Computed values

r2SCAN predicts that Rb2SiAs2 (space group Ibam) has a misfit strain for the best simple lattice match to Si(111) of 5.3 %.